Computed values

We ran r2SCAN+rVV10 on Sn3Te2S10 (space group C2/m) and found that its formation energy from the elements is -0.27 eV atom⁻¹.
When BaVAg6 (space group C2/m) is calculated with r²SCAN, the max. atomic moment is 1.90 μ_B, the saturation magnetic polarisation J_s is 0.00 T and the modulus of the electron spin polarization P(E_F) is 0.00 %.
We ran r2SCAN+U on Li2ZnF4 (space group Fd-3m) and found that its formation energy from the elements is -2.91 eV atom⁻¹.
When yttrium monocarbide (space group Pna21) is calculated with r2SCAN+rVV10, the formation energy from the elements is -0.39 eV atom⁻¹.
We ran r²SCAN on LuFeC (space group P42/mmc) and found that its formation energy from the elements is -0.30 eV atom⁻¹.
We ran r²SCAN on the (01-12) surface of NaHF2 (space group R-3m) and found that its ionization potential (IP) is 8.72 eV.
We ran r²SCAN on Ni2Mo6N9 (space group P63/mcm) and found that its calculated energy gap is 0.00 eV.
When Ru3Au5 (space group P3m1) is calculated with r²SCAN, the mean atomic volume is 16.1 A^3/atom.
We ran r²SCAN on Zr3PtB3 (space group P2/m) and found that its mean atomic volume is 13.6 A^3/atom.
When MoMn3AlAs4 (space group P3m1) is calculated with r2SCAN+rVV10, the density is 5.79 g cm⁻³, the E_hull (compound itself excluded from the hull) is 151 meV/atom, the energy of cohesion is 3.90 eV atom⁻¹ and the electronic DOS g(E_F) is 0.34 per eV per atom.
We ran PBEsol+DMFT at 600 K with U = 3.9 eV and a fixed double counting on Zr2VBi (space group I4/mcm) (u: 3.9, double counting: fixed, bands: pbesol, kelvin: 600) and found that its magnetic-ion PDOS normalized to the total DOS at the poorer DMFT gap edge (0 when the gap is absent or determined by a wide band) is 0.00 %.
When a (110)-oriented surface of HfTe (space group I41md) is calculated with r²SCAN, the E_vac − E_F is 3.51 eV.